Computed values

dissociation of adsorbed AlF<sub>3</sub> into AlF<sub>2</sub>* and F* on Al-terminated Ni<sub>2</sub>Al<sub>3</sub>(10-11) was studied in rev-vdW-DF2, where its d(Al–F) at the transition state for the bond being cleaved equals 3.37 angstrom, its magnitude of the TS imaginary frequency with the slab atoms held fixed equals 26 cm-1, its net Bader charge of the adsorbate at the transition state equals -1.70 e and its zero-point energy contribution to the forward activation barrier equals -0.02 eV.